First-principles data

formula; case; theory; remark; isotropic ¹H hyperfine coupling [MHz]; principal ¹H hyperfine value (smallest in size) [MHz]; principal ¹H hyperfine value (middle in size) [MHz]; principal ¹H hyperfine value (largest in size) [MHz]
InGaZnO₄ with an amorphous structure; "H atom (neighbours Zn at 1.72 Å (which has 4 O), In at 2.13 Å (6 O); nearest O at 2.17 and 2.52 Å) with the most spin in its sphere at interstitial H (charge 0; as H on metal; nearest metals Zn at 1.7 Å, In at 2.1 Å, In at 2.7 Å, In at 3.1 Å and Ga at 3.3 Å)"; LAK on r2SCAN geometries; "a learned potential made the glass; the structure isn't a minimum in HSE06; this form is never the stable one in HSE06"; 751; 750; 750; 754